Computed values

1. [Cr(H3SiO4)(OH)(H2O)4]⁺ cation in water, octahedral, quartet, ligand bound by 1 O, protonated at O ×3; ligand, in any protonation state: silicate: B3LYP-D4/C-PCM with no outer waters O–H distance for the bond involving the most positive hydrogen atom 0.973 angstrom, ZPVE 425.9 kJ mol⁻¹, coordination number of Cr 6
2. O vacancy with 2 of its neighboring O swapped for 2 N, near the a-SiO2/a-InGaZnO4 interface, distance from interface 1 into the amorphous SiO2: 1.6 Å: r²SCAN (remark: one site in one model; a metastable level in HSE06; includes a wider rearrangement of the stack; the same calculation in HSE06 missed its lab check) (+3/+2) charge transition level above the VBM of amorphous InGaZnO4 1.23 eV, (+2/+1) charge transition level above the VBM of amorphous InGaZnO4 0.59 eV
3. excess Mo atom in non-crystalline ZrSiO4, ground-state site in each structural model, averaged over models: DD-PBE0 on r2SCAN geometries (remark: not checked against measurements; a learned potential made the glass) (4+/5+) defect level above the top of the valence band 2.98 eV, (3+/4+) defect level above the top of the valence band 3.13 eV, (2+/3+) defect level above the top of the valence band 3.52 eV, (+/2+) defect level above the top of the valence band 4.83 eV, (0/+) defect level above the top of the valence band 5.00 eV
4. zinc-blende InP in F-43m, interstitial Al, charge +2, 1 unpaired electron, no free-carrier scattering, 1e20 defects/cm³: HSE06 (partly with r2SCAN force constants) + T-matrix and Boltzmann transport (remark: the same calculation in r2SCAN missed its lab check on dopants that give free carriers; the defect's scattering is probably a little low; leaves out scattering by the defect's spin or reorientation) LTC at 300 K with a 20 nm boundary MFP 3.43 W/(m K), LTC at 300 K with a 100 nm boundary MFP 7.12 W/(m K), LTC at 300 K with a 1000 nm boundary MFP 15.5 W/(m K)
5. amorphous Ga-Zn oxide (Ga:Zn = 1:5), Zn atom (with a share of the trapped electrons; neighbours O at 1.94, 2.10 and 2.14 Å; nearest metal Zn at 2.42 Å; 1.59 Å from the defect) at an O vacancy (charge 0; the missing O was bonded to 1 Ga and 2 Zn; nearest metals Zn at 1.6 Å, Zn at 1.6 Å, Ga at 2.4 Å, Zn at 2.7 Å and Zn at 2.8 Å): r²SCAN (remark: a learned potential made the glass) defect-induced increase in the s-electron population of the atom's sphere 0.07
6. H_i defect in amorphous Ga-Sn oxide, cation ratio Ga:Sn = 1:1, per-site values, averaged: DD-PBE0 (remark: a learned potential made the glass; not checked against measurements; some of its traps are shallow in r2SCAN, and may ionise in a larger cell) (−/+) defect level below the bottom of the conduction band -0.06 eV, depth of the ε(+1/-1) transition level below the CBM, after any downhill hop at each charge -0.04 eV
7. Ga on Si's site near the interface of Si3N4 on the polar faces of GaN, 5.6 Å into the amorphous Si3N4 from interface 1, the Ga face, (0001), of GaN against Si3N4, at a site bonded to 4 N: HSE06 (remark: one site in one model; shallow levels aren't counted; includes a wider rearrangement of the stack; its depth differs with its charge) most stable defect charge state with the Fermi energy at the valence-band maximum of GaN 1 e, stable defect charge state at EF = EC of GaN -1 e
8. rutile GeO2, zinc atom occupying a germanium lattice site (Zn(Ge)), spin magnetic moments of 3 and 2 μB in charge states +1 and 0, respectively: HSE06 (remark: such energies were too low in their lab check) vertical emission energy for radiative electron capture at charge state +1 2.99 eV, vertical valence-band-to-defect transition energy, initial charge +1 0.78 eV
9. polar orthorhombic (Pca21) HfO2 with La on 6.25% of the cation sites and compensating vacancies on 1.56% of the O sites, (001) film at 0% biaxial strain, one quasi-random Hf30La2O63 cell, single domain, axis 1 the long one and 3 along the polarization as counted from fluorite: LDA (remark: not checked against measurements) piezoelectric coefficient e33 -1.53 C/m2, piezoelectric coefficient e31 -1.27 C/m2, piezoelectric coefficient e32 -1.40 C/m2, piezoelectric coefficient e15 -0.19 C/m2, piezoelectric coefficient e24 0.65 C/m2
10. reaction CoCp(CO)2* → Co(CO)2* + (Cp)* on Co/Si-terminated CoSi(100) precovered with 6.4 Cl per nm², periodic surface cell of 1.56 square nanometres: harmonic transition-state theory on r2SCAN+rVV10//rev-vdW-DF2 (remark: the same calculation in rev-vdW-DF2 missed its lab check on clean surfaces' barriers; the surface itself rearranges; the energy of spin polarization is rev-vdW-DF2's; the layer rearranges into a higher form than its reference, and a lower one may exist; any barrier to entering the layer is left out; DFT didn't follow the whole path; the slab's lower magnetic state isn't used; may be too fast, as any rise to the separated fragments isn't counted) log10 of the unblocked reaction probability per gas-surface encounter at 300 °C (no blocking by the layer) -8.9
11. surface reaction N2H4(ads) → NH2NH(ads) + H(ads) on Mo(110) precovered with 2.3 ethylcyclopentadienyl groups per nm², periodic surface cell of 1.75 square nanometres: harmonic transition-state theory on rev-vdW-DF2 (remark: this method missed its lab check on clean surfaces' barriers; any barrier to entering the layer is left out) log10 of the unblocked reaction probability per gas-surface encounter at 300 °C (no blocking by the layer) -0.1
12. wurtzite AlN in P63mc, boron–gallium defect pair (B(Al)–Ga(Al)), charge +1, spin 1/2, about C1 symmetry, nucleus: B with 3 N at 1.52 to 1.53 Å, part of the defect, 2.7 Å from the atom with the most spin: HSE06 (remark: in a test radical the isotropic part was over 25% off the all-electron value) boron-11 hyperfine tensor eigenvalue closest to zero 0.75 MHz, intermediate-magnitude principal value of the ¹¹B hyperfine tensor -1.56 MHz, ¹¹B principal hyperfine component Azz (largest in magnitude) -1.62 MHz, core contribution to A_iso(¹¹B) 0.88 MHz
13. reaction Al(dmap)I* → Al(dmap)* + I* on Al/Cu-terminated θ-CuAl2(101), dmap: 1-dimethylamino-2-propoxide: rev-vdW-DF2 (remark: this method puts whole depositions too far uphill) ΔE_rxn (species adsorbed separately) -0.02 eV
14. Al(CH3)3 adsorbate on the IrAl(110) slab with mixed Al–Ir termination and a pre-existing adlayer of 2.9 PF3 units per nm², periodic surface cell of 1.02 square nanometres: rev-vdW-DF2 (remark: this method missed its lab check on clean surfaces; a bond is so stretched that an adsorbate may be little more than its pieces; an adsorbed state may be short-lived) adsorption energy E_ads (negative = bound) -1.41 eV, change in E_ads with respect to the pristine surface (positive = less strongly bound) 0.40 eV
15. reaction of aqueous HF with SiH(SiH3)2-H (a cluster model of silicon) that breaks the Si-H bond, associative pathway, 4 additional explicit waters, etchant concentration 1 mol/L: PBE0-D3(BJ)/SMD//B3LYP-D4 (remark: this method missed its lab check; no saddle was found, so a constrained structure stands in for it) first transition-state free energy referenced to the reactants at infinite separation (silicon–fluorine bond formation, 25 °C) 78.2 kJ mol⁻¹
16. clean (110) surface of AlSb, reaction AsH2C(CH3)3(g) → AsHC(CH3)3* + H* (dissociative adsorption; AsHC(CH3)3 goes to the Al atom and H to the Sb atom) at two bonded surface atoms (bare Al and bare Sb), 1.61 nm² simulation cell: r2SCAN+rVV10 R(As-Al) in the transition-state geometry, new bond 2.48 angstrom, R(H-Sb) in the transition-state geometry, new bond 1.90 angstrom, TS bond length of the As–H bond that is cleaved 1.97 angstrom, lower bound on the TS imaginary frequency 583 1/cm